DFT results

We ran WC on CSi3 in P3m1 and found that its density of states within about 0.2 eV of the Fermi level is 0.206 states/eV per atom and its mean Fermi velocity is 5.063 10⁵ m/s.